First-principles data

SOGGA predicts that MnCo (Pmma) (P = 2 GPa) has a density of states within about 0.2 eV of the Fermi level of 0.961 states/eV per atom and a mean Fermi velocity of 2.817 10⁵ m/s.